* cubic EuMgZnAl (F-43m), 1.5 GPa: DFT-PBEsol average volume per atom 20 A^3/atom
* cubic NaBaSrO₆I (F-43m): DFT-r2SCAN ω_max(Γ) of the simulation cell 744.4 cm-1
* AgCu (P4/nmm): DFT-HSE06 electronic DOS in a window of about ±0.2 eV centered on the Fermi energy 0.218 states/eV per atom
* orthorhombic ordered Zn₀.₂₅Hg₀.₇₅S (Amm2): Stillinger-Weber (force field) average volume per atom 26 A^3/atom
* rhombohedral Ti₂CGe (R3m): DFT-HSE06 electronic DOS in a window of about ±0.2 eV centered on the Fermi energy 0.336 states/eV per atom, Fermi velocity averaged over the Fermi surface 6.077 10⁵ m/s
* tetragonal FeMn₄Ge₃ (P4/mmm): DFT-r2SCAN (remark: doubtful) average volume per atom 14 A^3/atom
* cubic AlPd₂Cu (Fm-3m): RPA@r2SCAN formation enthalpy -0.7 eV/atom
* tetragonal ordered Mg₀.₅Cd₀.₅S (P-4m2): DFT-r2SCAN average volume per atom 24 A^3/atom
* orthorhombic Pb₃CdS₄ (Pmmm): SevenNet-l3i5 (machine-learned potential) bulk modulus K 58 GPa
* tetragonal CaRu₂SiP (I4mm): DFT-r2SCAN ab-plane electron-phonon resistivity at 300 K 28.34 micro-ohm cm, ρ_c (phonon-limited, 300 K) 24.45 micro-ohm cm, electron-phonon coupling constant λ 0.392, electronic MFP λ_e (T = 300 K) 5.916 nm
* hexagonal ordered Zr₀.₅Ti₀.₅As (P-6m2): PET-OMat-S (machine-learned potential) average volume per atom 19 A^3/atom
* NaLi5H4At2 (C222): OFR2 computed E_g 3.3 eV
* tetragonal YRuCoB₂ (I-4m2): DFT-HSE06 computed E_g 0.0 eV
* monoclinic TaTiMo₂ (C2/m): BEEF-vdW electronic DOS in a window of about ±0.2 eV centered on the Fermi energy 1.156 states/eV per atom, Fermi velocity averaged over the Fermi surface 4.355 10⁵ m/s
* WSSe (R3m): SevenNet-0+D3(BJ) (machine-learned potential) softest optical mode frequency at q = 0 (negative if unstable) 137.0 cm-1
* hexagonal ordered Cd₀.₅Mg₀.₅O (P6₃/mmc): DFT-PBEsol (remark: without LO-TO splitting) highest Γ-point phonon frequency 821 cm-1